Compound	Symmetry	System	Method	Result
Cu2P (111) surface	Fm-3m	12.5 Å film	GGA-PBEsol	workfunction 4.75 eV
CoNi2Ru	P-6m2	-	WC	mean density of states in a window of roughly ±0.2 eV centred on EF 1.325 states/eV per atom; avg. Fermi velocity vF 2.554 10⁵ m/s; electron spin polarization in an energy window around EF -35.95 %; maximum spin magnetic moment on a single atom 1.722 Bohr magnetons